Simulation summary

Crystal, System, Functional, Remark, "lg of the substrate-to-substrate uptake rate ratio, Ru(0001) divided by SiO2, T = 150 °C", "lg of the substrate-to-substrate uptake rate ratio, Ru(0001) divided by SiO2, T = 250 °C", "lg of the substrate-to-substrate uptake rate ratio, Ru(0001) divided by SiO2, T = 350 °C"
pristine Ru(0001) compared to a-SiO2 with a surface OH density of 4.1 per nm², "initial uptake of tris(dimethylamino)silane with no inhibitor, precursor supplied at 10 Pa", transition-state theory on rev-vdW-DF2//r2SCAN+rVV10 (no better than guessing on published processes), "this method missed its lab check on sticking probabilities; first steps on ideal surfaces, not a film's selectivity; one patch of a glass that a learned potential made; the slab has a lower form; this approach missed its lab check on selectivity; uptake on Ru(0001) may be too high", 2.9, 3.8, 4.4